DFT results

PET-OMAD-S (machine-learned potential) gives a neutral missing Ta atom in TaW4N5 (P-6m2, no. 187) (relative to the pure elements, supercell of 40 atoms) an E_form of 0.2 eV.
OFR2 predicts that a neutral missing Se atom (site 3 of 6) in TaW3S2Se6 (Pm, no. 6) (relative to the pure elements, supercell of 24 atoms) (remark: doubtful: it includes the strain energy of another functional's geometry) has an E_form of 2.6 eV.